First-principles data

formula & space group & system & method & remark & result \\
\hline
Cd3PbSSe3 & Pmm2, No. 25 & - & MS2 & doubtful: it includes the strain energy of another functional's geometry & formation energy from the elements -0.48 eV per atom \\
HfGeO4 & P21212, No. 18 & - & r²SCAN+rVV10 & doubtful: it includes the strain energy of another functional's geometry & formation energy from the elements -2.86 eV per atom \\
Cu4Ti2HfSi4 & Imm2, No. 44 & - & SOGGA11 & - & density of states within about 0.4 eV of the Fermi energy 0.528 states/eV per atom \\
Cu9Ag & P4/mmm, No. 123 & (101) surface plane, 10.2 Å film & HSEsol & - & theoretical band gap 0.00 eV \\